1. polar o-ZrO2 co-doped with cation-site Ga (3.12%) and anion-site F (1.56%), stress-free, Zr31GaO63F SQS supercell, one configuration: LDA (remark: not checked against measurements) average ion-clamped dielectric constant ε_∞ 5.44
2. polar Pca2₁ Hf0.5Zr0.5O2 containing Al on 6.25% of cation sites together with compensating O-site vacancies on 1.56% of O sites, stress-free, Hf15Zr15Al2O63 SQS supercell, one configuration: HSE06 (remark: not checked against measurements) average ion-clamped dielectric constant ε_∞ 4.46